Computed values

[r2SCAN+rVV10] amorphous SiO2 with 4.1 OH/nm², band of the bend of OH bonded to Si (mixed with the rock of CH3 bonded to N; the highest in wavenumber of 3 such; one mode per cell) at the reacting site before the step O-H* + O-SiMe2(NMe2)* → (O)2SiMe2* + HNMe2 (earlier: SiMe2(NMe2)2 binds at O-H and loses NMe2 as HNMe2), 1.5 nm² surface cell (remark: one small patch, and a learned potential made the glass): share of the assigned vibration in the band = 40 %
[r2SCAN+rVV10] Si(110) covered with hydrogen except at the reacting site, band of the Si-Si stretch of SiH2 bonded to two Si (mixed with the Si-Si stretch of SiH3 bonded to Si; motion of the slab's own bonds; one mode per cell) at the reacting site before the step Si2H5* → SiH* + SiH4(g) (at two bonded surface atoms (Si-Si2H5 and Si-H)), 1.3 nm² surface cell (remark: less sure, as it couples to atoms that were held): share of the assigned vibration in the band = 46 %